Calculated properties

GdRu<sub>3</sub>B<sub>2</sub> [P6/mmm, no. 191] by r²SCAN -> wavelength at the reflectance minimum 540 nm, dip reflectance 42 %
CeEu<sub>2</sub>Si<sub>4</sub> [Immm, no. 71] by r²SCAN -> wavelength at the reflectance minimum 600 nm, dip reflectance 39 %
Sr<sub>2</sub>Ir [Fm-3m, no. 225] by r²SCAN -> wavelength at the reflectance minimum 520 nm, dip reflectance 27 %
Fe<sub>2</sub>TaGe [Fm-3m, no. 225] by r²SCAN -> wavelength at the reflectance minimum 480 nm, dip reflectance 46 %
TiFeCuSn [F-43m, no. 216] by r²SCAN -> wavelength at the reflectance minimum 610 nm, dip reflectance 44 %
SmAuSb<sub>2</sub> [P4/nmm, no. 129] by r2SCAN+rVV10 -> wavelength at the reflectance minimum 670 nm, dip reflectance 53 %
La4In3Ga [P4/mmm] by r²SCAN -> wavelength at the reflectance minimum 630 nm, dip reflectance 58 %
WNi<sub>2</sub>Rh<sub>3</sub> [Cmmm, no. 65] by r²SCAN -> wavelength at the reflectance minimum 490 nm, dip reflectance 65 %
BaRh2GaGe [I4mm] by r²SCAN -> wavelength at the reflectance minimum 530 nm, dip reflectance 44 %
ordered Mg<sub>1.5</sub>Zn<sub>0.5</sub>Ni [Fd-3m, no. 227] by r²SCAN -> wavelength at the reflectance minimum 430 nm, dip reflectance 58 %
Sb<sub>2</sub>AsSe [Cm, no. 8] by r2SCAN+rVV10 -> wavelength at the reflectance minimum 660 nm, dip reflectance 59 %
Hf2Au [I4/mmm] by r²SCAN -> wavelength at the reflectance minimum 490 nm, dip reflectance 48 %
Y<sub>6</sub>MgIn [P4/mmm, no. 123] by r²SCAN -> wavelength at the reflectance minimum 410 nm, dip reflectance 38 %
CaPdAlGe<sub>2</sub> [I-4m2, no. 119] by r²SCAN -> wavelength at the reflectance minimum 590 nm, dip reflectance 44 %
Y<sub>2</sub>ScAg [Imm2, no. 44] by r²SCAN -> wavelength at the reflectance minimum 630 nm, dip reflectance 46 %
MnAu<sub>3</sub>Zn<sub>4</sub> [I4/mmm, no. 139] by r²SCAN -> wavelength at the reflectance minimum 600 nm, dip reflectance 56 %
Cu2PdGeSe4 [I-42m] by r²SCAN -> wavelength at the reflectance minimum 450 nm, dip reflectance 19 %
LiCoGe [P4/nmm, no. 129] by r²SCAN -> wavelength at the reflectance minimum 460 nm, dip reflectance 42 %
Mg<sub>3</sub>Zn<sub>2</sub>Sn [P4/mmm, no. 123] by r²SCAN -> wavelength at the reflectance minimum 560 nm, dip reflectance 72 %
NbPd<sub>12</sub>Cu<sub>3</sub> [P4/mmm, no. 123] by r²SCAN -> wavelength at the reflectance minimum 460 nm, dip reflectance 55 %
B2 ScIr [Pm-3m, no. 221] by r²SCAN -> wavelength at the reflectance minimum 400 nm, dip reflectance 27 %
ScRu<sub>2</sub>Si<sub>2</sub> [I4/mmm, no. 139] by r²SCAN -> wavelength at the reflectance minimum 470 nm, dip reflectance 39 %
Mg<sub>6</sub>CuSi [Amm2, no. 38] by r²SCAN -> wavelength at the reflectance minimum 530 nm, dip reflectance 69 %
Mg2AlSi2 [P-1] by r²SCAN -> wavelength at the reflectance minimum 670 nm, dip reflectance 52 %
TiVWMo [F-43m, no. 216] by r²SCAN -> wavelength at the reflectance minimum 410 nm, dip reflectance 52 %
Cu<sub>3</sub>AsO<sub>4</sub> [I-42m, no. 121] by r²SCAN -> wavelength at the reflectance minimum 420 nm, dip reflectance 11 %
La<sub>5</sub>ScSe<sub>6</sub> [C2/m, no. 12] by r2SCAN+rVV10 -> wavelength at the reflectance minimum 400 nm, dip reflectance 10 %
CaAg<sub>4</sub>ZnIn<sub>2</sub> [R-3m, no. 166] by r²SCAN -> wavelength at the reflectance minimum 510 nm, dip reflectance 65 %
LaAg<sub>2</sub>GeSi [I4mm, no. 107] by r²SCAN -> wavelength at the reflectance minimum 650 nm, dip reflectance 43 %
ScNi<sub>2</sub>Al<sub>5</sub> [I4/mmm, no. 139] by r²SCAN -> wavelength at the reflectance minimum 510 nm, dip reflectance 47 %
La2Al3Ge [Pmm2] by r²SCAN -> wavelength at the reflectance minimum 490 nm, dip reflectance 44 %
CeSmN<sub>2</sub> [R-3m, no. 166] by r²SCAN -> wavelength at the reflectance minimum 500 nm, dip reflectance 22 %